First-principles data

compound	symmetry	method	remark	bulk modulus [GPa]	expt.
platinum (Pt)	Fm-3m, cubic	EAM (force field)	-	281	bulk modulus 278.3 GPa (298 K, isothermal)
ordered HgS0.125Se0.125Te0.75	Pmm2, orthorhombic	Stillinger-Weber (force field)	-	45	-
NaMo3S3	P63/m	SevenNet-0+D3(BJ) (machine-learned potential)	-	47	-
In3P2As	Pm, monoclinic	GFN1-xTB (tight binding)	-	62	-
ScYAlN3	Cc, monoclinic	PBE	-	141	-
ordered LaMg0.75Zn0.25	Im-3m, cubic	PET-MAD-S 1.6 (machine-learned potential)	-	34	-
La4Hf2ZrO12	R-3, rhombohedral	MACE-MPA-0 (machine-learned potential)	-	143	-
InGaS3	Cc, monoclinic	PET-OMAD-S (machine-learned potential)	-	25	-
ordered GaTe0.5Se0.25S0.25	Cm, monoclinic	r2SCAN+D3(BJ)	-	28	-
LaYCl6	P-6, hexagonal	PBE	-	35	-
VNiSi	F-43m, cubic	PBE	-	167	-
Ti3Cu2Al	Pmmn	EAM (force field)	doubtful: it relaxed to a cell whose proportions differ from the given one's by over 8%	82	-
Ga3Al4P2As5	Cm, monoclinic	GFN1-xTB (tight binding)	-	64	-
Mg3Se2S	Cmc21	PET-MAD-S 1.6 (machine-learned potential)	-	51	-
LiAg	R-3m, rhombohedral	r²SCAN	-	46	-
bismuth oxyselenide (Bi2O2Se)	I4/mmm, tetragonal	PBE	-	77	-
Be3ZnSTe2Se	Cm, monoclinic	MACE-MPA-0+D3(BJ) (machine-learned potential)	-	72	-
ordered Hf0.8Zr0.2N	Immm, orthorhombic	MACE-MPA-0 (machine-learned potential)	-	273	-
ordered CdS0.75Te0.25	Pmm2, orthorhombic	Stillinger-Weber (force field)	-	56	-
CoAgCu2	P-6m2, hexagonal	PBEsol	-	160	-
ordered BeSiAs1.5P0.5	Pm, monoclinic	SevenNet-l3i5 (machine-learned potential)	-	79	-
Pt4Pd	C2/m	PET-MAD-S 1.6 (machine-learned potential)	-	204	-
CoCuRh4O8	F-43m, cubic	CHGNet 0.3.0 (machine-learned potential)	-	120	-
In3Ga2AlP6	P3m1	GFN1-xTB (tight binding)	-	70	-